| formula | symmetry | system | functional | remark | result |
|---|---|---|---|---|---|
| hafnon (hafnium silicate) | - | complex formed by Al at the Si position and Y at the Hf position (Al(Si)–Y(Hf)), charge -1, spin 1/2, about Cs symmetry, nucleus: Hf with 8 O at 2.09 to 2.26 Å, 2.26 Å from the atom with the most spin | HSE | the isotropic part lacks core polarization | ¹⁷⁷Hf A-tensor eigenvalue of smallest magnitude -12.5 MHz; ¹⁷⁷Hf A-tensor eigenvalue of intermediate magnitude -13.1 MHz; largest-magnitude principal value of the ¹⁷⁷Hf hyperfine tensor -14.6 MHz |
| zinc-blende GaP | F-43m | Zr on Ga's site, charge -1, spin 1, about Td symmetry, nucleus: P with 4 Ga at 2.35 to 2.36 Å, 9.74 Å from the atom with the most spin, mean of 12 alike | PBEsol on HSE06 geometries | a mean over unlike nuclei or directions | spin-up minus spin-down electron count in the atom's Voronoi cell 0.003 electrons |
| wurtzite beryllium oxide | #186 | Bi at the Be position (Bi(Be)) | r²SCAN | - | d_min(Bi–O), q = 0 2.13 Å; distance of the Bi atom from the lattice site, charge 0 0.16 Å; d_min(Bi–O), q = -1 2.16 Å; distance of the Bi atom from the lattice site, charge -1 0.24 Å; d_min(Bi–O), q = -2 2.16 Å; distance of the Bi atom from the lattice site, charge -2 0.29 Å |
| single Zr adatom at a square-microfacet (A-type) step on the Ir(111) surface | - | - | RPBE | the same calculation in r2SCAN+rVV10 missed its lab check on barriers | upper-terrace diffusion barrier (hopping) 0.371 eV; activation energy for adatom hopping along the foot of the step 0.588 eV; downhill hopping barrier across the step, from the upper edge 0.756 eV; ΔEES for the hopping mechanism, ETS(descent) − ETS(terrace) 0.562 eV; step-down diffusion barrier via atomic exchange, relative to the upper-edge site 0.708 eV; Schwoebel barrier for exchange at the step edge (descent saddle less terrace saddle) 0.514 eV |
| cubic carbon | #227 | Au substitutional (Au(C)), charge -2, spin 1/2, about Cs symmetry, nucleus: Au with 7 C at 1.91 to 2.53 Å, part of the defect, 1.92 Å from the atom with the most spin | r2SCAN on HSE06 geometries | transition-metal guests' couplings missed their lab check; the orbital term is left out, and may be large | ¹⁹⁷Au Fermi contact term a_iso -49.8 MHz; ¹⁹⁷Au anisotropic hyperfine coupling b (A∥ = a + 2b) 36.3 MHz |
| (OH + H)/GaAs(110) (one Ga-OH bond per top Ga, one As-H bond per top As) | - | C atom (in C2H5Zn; bonded to 2 H, C and Zn) of the adsorbed product of the step O-H* + ZnEt2 → O-ZnEt* + C2H6, adsorbate coverage of 0.74 per nm² | r2SCAN on r2SCAN+rVV10 geometries | the surface is metastable, as it has a lower form; the product may have lower forms | C Bader charge (ground state) -0.21 e; atoms-in-molecules (AIM) charge on C with the core vacancy present and its charge counted -1.11 e; adsorbate's uptake of Bader electrons in response to core ionisation (overstates the charge transfer) 0.20 |
| the second intermediate in the aqueous cleavage of the Si-Ge bond of Si(GeH3)3-GeH3 (a cluster model of SiGe) by F⁻ with NH4⁺ | - | 3 further explicit waters, etchant at 1 mol/L, its parts already together, associative path; at this point: with the bond broken and a new group on the center | B3LYP-D4/C-PCM | - | Si–Ge distance to the leaving group 3.834 Å; length of the new Si-F bond 1.680 Å; ∠(new ligand–central atom–leaving group) 175 degrees |
| H loss from SiH2I2* to give SiHI2* and H* on the Si-terminated (110) facet of Mo3Si already carrying 17.0 O adatoms per nm² | - | 1.35 nm² surface supercell | optB88-vdW//rev-vdW-DF2 | the same calculation in rev-vdW-DF2 missed its lab check on clean surfaces' barriers; the surface itself rearranges; the layer rearranges into a lower form than its reference; it may split as it lands; the layer has a lower arrangement that the search missed; the barrier may be too high, as the path starts above the reactants' lowest state; the saddle has no imaginary mode on a rigid slab; counts from the reactant's rearranged layer; the top may be too high, as its layer is in a higher form than the reactant's; the search may have missed a lower arrangement of the layer; may include a further rebuilding of the surface; the saddle is mainly another motion than the bond's breaking | Ea from the adsorbed reactant 1.30 eV |
| ferroelectric orthorhombic (Pca2_1) Hf0.5Zr0.5O2(001) sandwiched between RuAl(110) electrodes under short-circuit conditions | - | 8 cation planes thick, ordered alloy, CsCl-type RuAl strained to fit the film, abrupt single-domain model, polarization counted from cubic fluorite, with 1/2 O added for each outermost cation at its top interface, at the bottom electrode | PBEsol with a finer k-mesh on r2SCAN+rVV10 geometries | the same calculation in r2SCAN+rVV10 missed its lab check; includes any change in the interface's bonding | change in the interfacial barrier EC − EF on ferroelectric switching (P away from minus toward the electrode) -0.07 eV |
| cubic niobium monocarbide | #225 | B at a vacancy trap on the C sublattice, B with 6 Nb neighbors, incl. vacancy formation, μ_B from α-B, μ_C from elemental C | r²SCAN | not checked against measurements; the defect's cell may have distorted, which slightly raises its energy | solution energy E_sol excluding zero-point energy 0.18 eV |
| HfN | Fm-3m | Cd migration by the vacancy mechanism, on Hf's site, paired with a vacancy of Hf, rich limits set by the pure elements or spontaneous vacancies, ignoring other compounds | optB86b-vdW on r2SCAN geometries | the same calculation in r2SCAN missed its lab check; diffusion in real samples may be far faster | diffusion activation energy at the equilibrium vacancy concentration under Hf-rich conditions 5.91 eV; diffusion activation energy at the equilibrium vacancy concentration under N-rich conditions 4.25 eV |
| tetragonal (P42/nmc) Hf0.5Zr0.5O2 with La on 6.25% of the cation sites and Cl on 3.12% of the anion sites | - | stress-free, one quasi-random Hf15Zr15La2O62Cl2 cell | DFT-LDA | not checked against measurements; the tetragonal cell is distorted, and is tetragonal only on average | smallest of the three pseudocubic lattice parameters 5.095 Å; intermediate edge length of the pseudocubic cell 5.133 Å; long-axis lattice parameter of the pseudocubic cell 5.182 Å |
| monoclinic zirconium dioxide | - | complex formed by Ta at the Zr position and Y at the Zr position (Ta(Zr)–Y(Zr)), charge +1, spin 1/2, about C1 symmetry, nucleus: Y with 7 O at 2.18 to 2.36 Å, part of the defect, 2.36 Å from the atom with the most spin | DD-PBE0 on HSE06 geometries | the isotropic part lacks core polarization | ⁸⁹Y isotropic hyperfine coupling constant 3.22 MHz; axial component b of the ⁸⁹Y hyperfine tensor (where A∥ = a + 2b) 0.11 MHz |
| (Ga, Ta) co-doped CaTiO3 perovskite (1 Ga and 1 Ta on Ti sites per 8 f.u.) | - | lowest-energy configuration found, zero stress, space group P1, pseudocubic axes with a ≤ b ≤ c | r2SCAN+rVV10 | not checked against measurements; the cell is polar, so this may be a frozen ferroelectric's response; includes local shifts around the defects | formal-charge ionic polarization 3.4 μC cm⁻² |
| tetragonal Al2SbAs | #115 | Ge at the Sb position (Ge(Sb)), chemically ordered alloy | DD-RSH-CAM | not converged with the cell's size; this method missed its lab check on levels | emission linewidth at 300 K for electron capture by the 0 charge state 0.29 eV |
| W(NtBu)2(NMe2)2 adsorbed on hydroxylated rutile SnO2(110), with 4.7 terminal OH and 4.7 bridging OH per nm² | - | coverage 0.58 per nm², intact | rev-vdW-DF2//r2SCAN+rVV10 | not checked against measurements; the gap nearly closes, so it's sensitive to the cell and method; depends on the slab's thickness; at best metastable, as a reacted form is lower in r2SCAN+rVV10 | energy of adsorption, negative when adsorption is favorable -0.83 eV |
| amorphous Ga2O3 (a-Ga2O3) | - | Ga atom (bonded to 4 O at 1.82 to 1.89 Å), pristine, quenched model 6 | r2SCAN with semicore states | such values missed their lab check; a learned potential made the glass | ⁷¹Ga NMR quadrupolar coupling parameter C_Q 16.3 MHz |
| MoO2Br2* → MoOBr2* + O* on Mo(110) precovered with 10.7 CO/nm² | - | 1.12 nm² surface supercell | optB88-vdW//rev-vdW-DF2 | the same calculation in rev-vdW-DF2 missed its lab check on clean surfaces' barriers; the saddle has no imaginary mode on a rigid slab; any barrier to entering the layer is left out; further bonds break past the saddle | TS energy vs. gas-phase reactant -0.55 eV |
| gas-phase protolysis Co(acac)2 + H2O2 → Co(acac)(OOH) + Hacac | - | Hacac: acetylacetone (enol), acac: acetylacetonate | collision-limit rate theory on ωB97M-V//ωB97X-D3(BJ) | this method missed its lab check on rates; no saddle was found, and the real rate may be far lower | log10 of an upper limit on the rate constant (cm³ molecule⁻¹ s⁻¹) at 100 °C in the high-pressure limit -21.7; log10 of an upper limit on the rate constant (cm³ molecule⁻¹ s⁻¹) at 200 °C in the high-pressure limit -18.6; log10 of an upper limit on the rate constant (cm³ molecule⁻¹ s⁻¹) at 300 °C in the high-pressure limit -16.6; log10 of an upper limit on the rate constant (cm³ molecule⁻¹ s⁻¹) at 400 °C in the high-pressure limit -15.2 |
| amorphous In-Ga-Zn-O (In:Ga:Zn = 2:1:3) | - | Ga atom (bonded to 4 O; 2.84 Å from the defect) at interstitial H (charge +1; as a hydroxyl; nearest metals Ga at 2.5 Å, In at 2.5 Å, Ga at 2.8 Å, Zn at 2.9 Å and In at 2.9 Å) | r²SCAN | such values missed their lab check; a learned potential made the glass | ⁷¹Ga NMR quadrupolar coupling parameter C_Q -11.7 MHz; quadrupole asymmetry parameter η 0.64 |
| wurtzite gallium nitride | - | complex formed by Be at the Ga position and a Ga vacancy (Be(Ga)–V(Ga)), charge -2, spin 1, about C1 symmetry, nucleus: Ga with 4 N at 1.92 to 1.97 Å, 1.92 Å from the atom with the most spin | DD-PBE0 on HSE06 geometries | the sign means little, as η is near 1 | ⁶⁹Ga nuclear quadrupole coupling eQV_zz/h -13.9 MHz |
| monoclinic hafnia | #14 | complex formed by Zr at the Hf position and an O vacancy (Zr(Hf)–V(O)), charge -1, spin 1/2, on the O site with 4 Hf at a mean 2.20 Å, about C1 symmetry, nucleus: Zr with 6 O at 2.12 to 2.28 Å, part of the defect and with the most spin | HSE | hardly checked against measurements for such a metal; the orbital term is left out, and may be large; the isotropic part lacks core polarization | ⁹¹Zr anisotropic hyperfine coupling constant b (A∥ = a + 2b) -11.4 MHz |
| zircon-type ZrSiO4 | - | complex formed by La at the Zr position and an O vacancy (La(Zr)–V(O)), charge state -1 | r²SCAN | such values missed their lab check, which had only other elements | initial-state Zr 3d core-level binding energy shift relative to the pristine crystal for an atom 2.9 Å from the defect center -0.43 eV |
| bixbyite indium(III) oxide | - | B at the O position (B(O)), defect charge +5, off-center B resembling an interstitial next to a vacancy, scattering by free carriers excluded, 1e20 defects per cm³, at 300 K within the RTA | PBEsol (partly with r2SCAN force constants) + T-matrix and Boltzmann transport | the same calculation in r2SCAN missed its lab check on dopants that give free carriers; the defect's scattering is probably a little low | phonon frequency at 50% thermal conductivity accumulation 1.1 THz; phonon MFP Λ at κ_cum/κL = 50% 160 nm |